crystal & case & theory & remark & core-level Hf 4f7/2 binding energy (from the vacuum level of the adsorbate-free surface, calibrated to one measured line) [eV] \\
\hline
bare a-HfO$_{2}$ surface & surface Hf atom (bonded to 5 O, and to Cl of the adsorbate; 1.7 Å below the adsorbate-free surface's top heavy atom) beside reacted HfCl4 (split into Cl3Hf (on Hf and O) and Cl (on Hf)), surface coverage 0.84 nm⁻² & HSE06 ΔSCF on r²SCAN+rVV10 geometries & its lab check passed, but had no case like this; one small patch, and a learned potential made the glass; its calibration, in a metal, may not carry over; other products may be lower; less sure for a transition metal in a compound & 22.07 \\